| compound | space group | system | method | remark | result |
|---|---|---|---|---|---|
| silver copper mercury iodide AgCuHgI4 | P222, No. 16 | -1% isotropic strain within the (001) plane | GFN1-xTB (tight binding) | - | energy relative to the unstrained structure 0.685 meV atom⁻¹; average in-plane stress (tensile positive) -0.305 GPa |
| Sb2Te3 | - | isolated sheet, uniaxial Δa/a0 = +0.8%, with a the shortest lattice vector | DFT-LDA | - | energy relative to the unstrained structure 0.390 meV atom⁻¹; σ2D (uniaxial, tensile positive) 0.497 N/m |
| zinc-blende GeC | F-43m | +3% biaxial strain in the (001) plane | PET-OMat-S (machine-learned potential) | - | energy relative to the unstrained structure 21.09 meV atom⁻¹; average in-plane stress (tensile positive) 8.895 GPa |
| gallium aluminum arsenide GaAl7As8 | P-4m2, No. 115 | +3% biaxial strain in (001), no Poisson relaxation | DFT (PBEsol) | - | energy relative to the unstrained structure 19.48 meV atom⁻¹; average in-plane stress (tensile positive) 4.279 GPa |
| tin nitride Sn3N4 | P31c, No. 159 | +1.2% strain applied along the [1-100] axis | SevenNet-l3i5 (machine-learned potential) | - | energy relative to the unstrained structure 0.911 meV atom⁻¹; tension-positive uniaxial stress 1.403 GPa |
| tungsten boride WB4 | Immm, No. 71 | -0.75% isotropic strain within the (001) plane | MACE-MPA-0 (machine-learned potential) | - | energy relative to the unstrained structure 1.208 meV atom⁻¹; average in-plane stress (tensile positive) -3.013 GPa |
| rhombohedral Al4C3 | R-3m | +2% uniaxial strain along [0001] | DFT (PBE) | - | energy relative to the unstrained structure 4.698 meV atom⁻¹; tension-positive uniaxial stress 6.439 GPa |
| 51R-SiC | - | +3% isotropic strain within the (0001) plane | PET-OMat-S (machine-learned potential) | - | energy relative to the unstrained structure 31.05 meV atom⁻¹; average in-plane stress (tensile positive) 14.82 GPa |
| barium strontium fluoride BaSrF4 | P4/nmm, No. 129 | -0.5% isotropic strain within the (001) plane | DFT-LDA | - | energy relative to the unstrained structure 0.351 meV atom⁻¹; average in-plane stress (tensile positive) -0.688 GPa |
| silver cadmium aluminum sulfide AgCd2AlS4 | Pmn2_1, No. 31 | +2% isotropic strain within the (001) plane | DFT (PBE) | doubtful: it includes the strain energy of another functional's geometry | energy relative to the unstrained structure -6.102 meV atom⁻¹ |
| zinc-blende InSb | F-43m, No. 216 | +1.5% isotropic strain within the (001) plane | DFT (PBEsol) | - | energy relative to the unstrained structure 2.183 meV atom⁻¹; average in-plane stress (tensile positive) 0.832 GPa |
| HfSiO4 | Cmmm | +1.5% uniaxial strain along [001], other dimensions held | DFT (PBE) | - | energy relative to the unstrained structure 3.147 meV atom⁻¹; tension-positive uniaxial stress 6.904 GPa |
| Cu2CdTiS4 | I-42m | -2.25% biaxial strain in the (110) plane, other dimensions held | DFT (PBEsol) | - | energy relative to the unstrained structure 11.73 meV atom⁻¹; average in-plane stress (tensile positive) -4.485 GPa |
| scandium lutetium tantalum oxide ScLuTa2O8 | P2, No. 3 | -1.5% strain applied along the [001] axis | PET-OMat-S (machine-learned potential) | - | energy relative to the unstrained structure 1.808 meV atom⁻¹; tension-positive uniaxial stress -3.135 GPa |
| CuAu-I-type Ga2SbAs | - | +0.75% isotropic strain within the (100) plane | B3LYP | doubtful: it includes the strain energy of another functional's geometry | energy relative to the unstrained structure -0.546 meV atom⁻¹ |
| intermetallic Cr2Tl | I4/mmm, No. 139 | +1.5% isotropic strain within the (001) plane | PET-MAD-S 1.6 (machine-learned potential) | - | energy relative to the unstrained structure 4.167 meV atom⁻¹; average in-plane stress (tensile positive) 3.005 GPa |